Calculated properties

r²SCAN predicts that a Ga atom (bonded to 4 O; 3.84 Å from the defect) at interstitial H (charge -1; as H on metal; nearest metals Zn at 1.8 Å, Zn at 2.0 Å, Ga at 2.0 Å, Ga at 2.8 Å and Zn at 3.1 Å) in a-InGaZnO4 cooled at a rate of 3 × 10¹² K/s (remark: not checked against measurements; a learned potential made the glass; usually not the lowest form at this charge; without the cell's charged background, about 0.2 eV higher per unit of positive charge; with the core hole its sign may differ) has a Ga 1s binding energy shift in the initial-state approximation, relative to the Ga mean in the pristine film of -0.20 eV and a ΔEB(Ga 1s, initial state) with respect to the same site in the defect-free cell of -0.05 eV.